the gas-phase dissociation SnCl2(NCMe) → SnCl(NCMe) + Cl (NCMe: acetonitrile) was studied in r2SCAN-D4//ωB97X-D3(BJ) (remark: not checked against measurements), where its bond dissociation energy (BDE) at 0 K equals 4.07 eV.
Within r2SCAN-D4//ωB97X-D3(BJ), the unimolecular gas-phase decomposition of AlH2(PH3) to AlH2 + PH3 (remark: not checked against measurements) is found to have a bond dissociation energy (BDE) at 0 K of 0.70 eV.
Within r2SCAN-D4//ωB97X-D3(BJ), the unimolecular decomposition of IrF5(g) to IrF4(g) and F(g) (remark: not checked against measurements; includes a large, rough spin-orbit shift) is found to have a bond dissociation energy (BDE) at 0 K of 2.18 eV.
Within B2GP-PLYP-D3(BJ)//ωB97X-D3(BJ), the gas-phase dissociation SnMe3(CF3) → SnMe2(CF3) + CH3 (remark: not checked against measurements) is found to have a bond dissociation energy (BDE) at 0 K of 2.95 eV.
Within ωB97M-V//ωB97X-D3(BJ), the unimolecular decomposition of NbO(OH)2(g) to Nb(OH)2(g) and O(g) (remark: not checked against measurements) is found to have a bond dissociation energy (BDE) at 0 K of 7.20 eV.
Within ωB97M-V//ωB97X-D3(BJ), the gas-phase dissociation PhNO2 → C6H4NO2 (SMILES O=[N+]([O-])c1[c]cccc1) + H (parent molecule: nitrobenzene) (remark: not checked against measurements) is found to have a bond dissociation energy (BDE) at 0 K of 4.96 eV.
Within PBE0-D3(BJ)//ωB97X-D3(BJ), the unimolecular decomposition of RhOF2(g) to RhF2(g) and O(g) (remark: not checked against measurements) is found to have a bond dissociation energy (BDE) at 0 K of 3.02 eV.
the gas-phase dissociation GaBr3(NCMe) → GaBr2(NCMe) + Br (NCMe: acetonitrile) was studied in PBE0-D3(BJ)//ωB97X-D3(BJ) (remark: not checked against measurements), where its bond dissociation energy (BDE) at 0 K equals 3.73 eV.
the gas-phase dissociation Ir(SiH3)(CO)2 → Ir(SiH3)(CO) + CO was studied in CCSD(T)//ωB97X-D3(BJ) (remark: not checked against measurements), where its bond dissociation energy (BDE) at 0 K equals 1.92 eV.
Within ωB97M-V//ωB97X-D3(BJ), the gas-phase dissociation TiFCl3 → TiCl3 + F (remark: not checked against measurements) is found to have a bond dissociation energy (BDE) at 0 K of 5.26 eV.
Within CCSD(T)//ωB97X-D3(BJ), the unimolecular gas-phase decomposition of SiH(OH)3 to SiH(OH)2 + OH (remark: not checked against measurements) is found to have a bond dissociation energy (BDE) at 0 K of 5.84 eV.
the gas-phase dissociation GaMe2(OH2) → GaMe2 + H2O was studied in PBE0-D3(BJ)//ωB97X-D3(BJ) (remark: not checked against measurements), where its bond dissociation energy (BDE) at 0 K equals 0.28 eV.